Crystal  Symmetry  System  Theory  Share of the equilibrium shape on {110} [%]
monoclinic Sc5Se2  #15  face: (1 1 0)  r2SCAN  14